Relaxed structures from a DFT study of the gas-phase protolysis WCl5 + CH3C(O)OH → W(CH3C(O)O)Cl4 + HCl

They can include metastable forms and fragments. Learned potentials proposed many of the starting structures.

A free molecule (2 C, 4 Cl, 3 H, 2 O and 1 W atoms, doublet), relaxed in ωB97X-D3(BJ):
12
pbc="F F F"
W 1.526 -0.816 0.272
C -1.951 1.042 -0.357
H -1.91 1.654 -1.266
H -2.137 1.69 0.515
H -2.765 0.305 -0.412
C -0.657 0.341 -0.144
O 0.415 0.65 -0.757
O -0.521 -0.613 0.693
Cl 0.938 -2.303 -1.393
Cl 3.395 -0.245 -0.811
Cl 1.751 -2.476 1.753
Cl 1.916 0.769 1.907

The reactants' complex (2 C, 5 Cl, 4 H, 2 O and 1 W atoms, doublet), relaxed in ωB97X-D3(BJ):
14
pbc="F F F"
W -0.537 1.285 -1.487
Cl 1.743 1.303 -1.425
Cl -0.468 2.733 0.416
Cl -2.691 0.848 -0.96
Cl -0.827 3.059 -2.831
Cl -0.561 -0.164 -3.251
C 0.54 -2.077 1.353
H -0.188 -2.764 0.905
H 1.541 -2.343 0.975
H 0.544 -2.15 2.447
C 0.251 -0.679 0.909
O -0.219 -0.465 -0.22
O 0.557 0.256 1.762
H 0.315 1.157 1.407
